Within r2SCAN+rVV10, Ba2Ca2Bi3 (C2/m) is found to have an average Bader charge of Ba of 1.29 e, an average Bader charge of Ca of 1.36 e and an average Bader charge of Bi of -1.77 e. SnLa<sub>6</sub>P<sub>2</sub>Se<sub>3</sub> (No. 12) was studied in r2SCAN+rVV10, where its average Bader charge of La equals 1.61 e, its average Bader charge of Sn equals -1.72 e, its average Bader charge of P equals -1.84 e and its average Bader charge of Se equals -1.42 e. NiAuSn (Pnma) was studied in r2SCAN, where its average Bader charge of Ni equals -0.08 e, its average Bader charge of Au equals -0.61 e and its average Bader charge of Sn equals 0.69 e. Within r2SCAN+rVV10, Zn<sub>2</sub>HgCs<sub>2</sub>Cl<sub>6</sub> (No. 2) is found to have an average Bader charge of Cs of 0.88 e, an average Bader charge of Hg of 0.01 e, an average Bader charge of Zn of 1.15 e and an average Bader charge of Cl of -0.68 e. Within r2SCAN+rVV10, SnC<sub>2</sub>O<sub>4</sub> (No. 15) is found to have an average Bader charge of Sn of 1.51 e, an average Bader charge of C of 1.75 e and an average Bader charge of O of -1.25 e. GaAuYLa (No. 216) was studied in r2SCAN, where its average Bader charge of La equals 1.40 e, its average Bader charge of Y equals 1.64 e, its average Bader charge of Au equals -1.62 e and its average Bader charge of Ga equals -1.42 e. KHgZnF6 (P-31c) was studied in r2SCAN, where its average Bader charge of K equals 0.92 e, its average Bader charge of Hg equals 1.52 e, its average Bader charge of Zn equals 1.57 e and its average Bader charge of F equals -0.67 e. Within r2SCAN+rVV10, K3Ce3InSe8 (R-3m) is found to have an average Bader charge of K of 0.81 e, an average Bader charge of Ce of 1.86 e, an average Bader charge of In of 1.26 e and an average Bader charge of Se of -1.16 e. Within r2SCAN+U, Cr<sub>2</sub>Li<sub>4</sub>Si<sub>3</sub>O<sub>10</sub> (No. 15) is found to have an average Bader charge of Li of 0.91 e, an average Bader charge of Cr of 1.48 e, an average Bader charge of Si of 3.31 e and an average Bader charge of O of -1.65 e. Within r2SCAN, MgZn2MnS4 (I-42m) is found to have an average Bader charge of Mg of 1.67 e, an average Bader charge of Zn of 0.97 e, an average Bader charge of Mn of 1.22 e and an average Bader charge of S of -1.21 e. Within r2SCAN, SrCaF4 (R-3m) is found to have an average Bader charge of Sr of 1.71 e, an average Bader charge of Ca of 1.70 e and an average Bader charge of F of -0.85 e. Within r2SCAN, NiMnAs<sub>2</sub> (No. 31) is found to have an average Bader charge of Mn of 0.87 e, an average Bader charge of Ni of 0.11 e and an average Bader charge of As of -0.49 e. Within r2SCAN, CaYO<sub>4</sub> (No. 8) is found to have an average Bader charge of Ca of 1.58 e, an average Bader charge of Y of 2.19 e and an average Bader charge of O of -0.94 e. Within r2SCAN, ordered BaGe<sub>1.5</sub>Si<sub>0.5</sub> (No. 69) is found to have an average Bader charge of Ba of 1.24 e, an average Bader charge of Ge of -0.68 e and an average Bader charge of Si of -0.43 e. IrBa<sub>8</sub>O<sub>2</sub> (No. 12) was studied in r2SCAN+rVV10, where its average Bader charge of Ba equals 0.63 e, its average Bader charge of Ir equals -2.05 e and its average Bader charge of O equals -1.48 e. Within r2SCAN, In<sub>6</sub>Fe<sub>6</sub>Y (No. 71) is found to have an average Bader charge of Y of 1.57 e, an average Bader charge of Fe of -0.07 e and an average Bader charge of In of -0.19 e. Within r2SCAN, Ga<sub>2</sub>Ag<sub>2</sub>Sr (No. 139) is found to have an average Bader charge of Sr of 1.42 e, an average Bader charge of Ag of -0.72 e and an average Bader charge of Ga of 0.01 e. Within r2SCAN, AuCu<sub>4</sub> (No. 71) is found to have an average Bader charge of Cu of 0.11 e and an average Bader charge of Au of -0.43 e. Within r2SCAN+U, PbCu<sub>2</sub>Se<sub>3</sub>O<sub>9</sub> (No. 2) is found to have an average Bader charge of Pb of 1.50 e, an average Bader charge of Cu of 1.26 e, an average Bader charge of Se of 2.06 e and an average Bader charge of O of -1.14 e. Rh<sub>5</sub>La<sub>2</sub>P<sub>2</sub> (No. 123) was studied in r2SCAN, where its average Bader charge of La equals 1.55 e, its average Bader charge of Rh equals -0.50 e and its average Bader charge of P equals -0.30 e. Ni<sub>7</sub>Gd<sub>2</sub> (No. 166) was studied in r2SCAN, where its average Bader charge of Gd equals 1.43 e and its average Bader charge of Ni equals -0.41 e. SnY<sub>3</sub>Te<sub>2</sub> (No. 71) was studied in r2SCAN+rVV10, where its average Bader charge of Y equals 1.68 e, its average Bader charge of Sn equals -2.03 e and its average Bader charge of Te equals -1.50 e. Within r2SCAN, ZnNi<sub>3</sub>Ca<sub>2</sub>P<sub>4</sub> (No. 115) is found to have an average Bader charge of Ca of 1.40 e, an average Bader charge of Ni of -0.06 e, an average Bader charge of Zn of 0.51 e and an average Bader charge of P of -0.79 e. Within r2SCAN, Sr<sub>3</sub>TeO<sub>4</sub>Br<sub>2</sub> (No. 38) is found to have an average Bader charge of Sr of 1.61 e, an average Bader charge of Te of 2.27 e, an average Bader charge of Br of -0.83 e and an average Bader charge of O of -1.36 e. Within r2SCAN, MgZr4C2Bi (P-6m2) is found to have an average Bader charge of Zr of 1.36 e, an average Bader charge of C of -2.26 e and an average Bader charge of Bi of -0.89 e. In<sub>2</sub>Ba<sub>4</sub>Te<sub>2</sub>Se<sub>5</sub> (No. 127) was studied in r2SCAN+rVV10, where its average Bader charge of Ba equals 1.45 e, its average Bader charge of In equals 0.97 e, its average Bader charge of Te equals -0.82 e and its average Bader charge of Se equals -1.22 e. C<sub>19</sub>H<sub>18</sub>N<sub>2</sub>O (No. 2) was studied in r2SCAN+rVV10, where its average Bader charge of C equals 0.15 e, its average Bader charge of H equals 0.05 e, its average Bader charge of O equals -1.16 e and its average Bader charge of N equals -1.29 e. Cr2MnC2 (Cmcm) was studied in r2SCAN, where its average Bader charge of Cr equals 1.02 e, its average Bader charge of Mn equals 0.93 e and its average Bader charge of C equals -1.49 e. RhNiTa<sub>6</sub> (No. 200) was studied in r2SCAN, where its average Bader charge of Ta equals 0.49 e, its average Bader charge of Ni equals -1.12 e and its average Bader charge of Rh equals -1.82 e. In<sub>3</sub>P<sub>2</sub>O<sub>8</sub> (No. 220) was studied in r2SCAN, where its average Bader charge of In equals 1.47 e, its average Bader charge of P equals 3.87 e and its average Bader charge of O equals -1.52 e. Within r2SCAN+rVV10, IrLa<sub>3</sub>Sb (No. 62) is found to have an average Bader charge of La of 1.27 e, an average Bader charge of Ir of -2.11 e and an average Bader charge of Sb of -1.71 e. Within r2SCAN, SnGa<sub>2</sub>Ag<sub>5</sub> (No. 71) is found to have an average Bader charge of Ag of -0.10 e, an average Bader charge of Ga of 0.18 e and an average Bader charge of Sn of 0.13 e.